Calculated properties

formula & space group & functional & remark & energy of mixing from BaPo and BaTe in the Fm-3m structure [meV/atom] \\
\hline
Ba$_{4}$PoTe$_{3}$ & Pm-3m, No. 221 & LDA (VWN) & doubtful: it includes the strain energy of another functional's geometry & 3.106 \\
Ba2PoTe & P4/mmm & PBEsol0 & - & 3.711 \\